Computed values

1. monoclinic AgPt$_3$Hf$_4$ (space group No. 6): r2SCAN average Ag-site bond length (9 nearest neighbors) 2.860 angstrom